Calculated properties

According to r2SCAN, substitutional mercury on the indium site (HgIn) in orthorhombic In₂AuPt₂La₃Mg (Amm2, #38) (1 in 8) has a lattice constant a of 4.152 Å, a lattice constant b of 13.55 Å, a lattice constant c of 7.774 Å, a mean distance from the doped site to its 12 nearest neighbours of 3.282 Å and a change in volume per atom of -0.049 %.
At the HISS+SOC level, the (100) surface of In3NSb2 (I-4m2) (8.4 Å film) (remark: doubtful: it includes the strain energy of another functional's geometry) shows a surface energy of 0.31 J/m2.
According to r2SCAN, tetragonal Ir₈Fe (I4/mmm, #139) has a volume of 14.0 Å³/atom.
According to HSE12s, the (0001) surface of Cu3Al (P63/mmc) (8.4 Å film) (remark: doubtful: it includes the strain energy of another functional's geometry) has a surface energy of 1.27 J/m2.